Task: estimate the r2SCAN+rVV10 result for the (001) surface of BiMnO3 in Pnma (10.8 Å film) (remark: doubtful: it includes the strain energy of another functional's geometry).
Answer: E_surf 1.02 J/m²

Q: What does MACE-MPA-0 (machine-learned potential) give for a monoclinic HfTiNi2(010) slab in P2_1/m (4.0 Å film)?
A: The E_surf is 1.89 J/m².

Task: estimate the HSE result for a hexagonal Mg2NiSi(11-20) slab in P6_3/mmc (8.2 Å film) (remark: doubtful: it includes the strain energy of another functional's geometry).
Answer: E_surf 1.13 J/m²

Task: estimate the HSE result for a monoclinic Y2Fe2CSn2(010) slab in C2/m (8.1 Å film) (remark: doubtful: it includes the strain energy of another functional's geometry).
Answer: E_surf 0.69 J/m²

Q: What does GGA-PBEsol give for a monoclinic CaAuGa(001) slab in C2/m (10.7 Å film)?
A: The E_surf is 0.70 J/m².

Q: What does HSE give for a monoclinic BaAg2SnS2Se2(100) slab in C2 (12.3 Å film)?
A: The E_surf is 0.22 J/m².

Q: What does GGA-PBEsol give for an orthorhombic ScNbCo2Sb2(010) slab in Pmn2_1 (8.4 Å film)?
A: The E_surf is 2.12 J/m².

Q: What does r²SCAN give for a tetragonal RuCoNiAl(100) slab in I-4m2 (5.4 Å film) (remark: doubtful: it includes the strain energy of another functional's geometry)?
A: The E_surf is 2.33 J/m².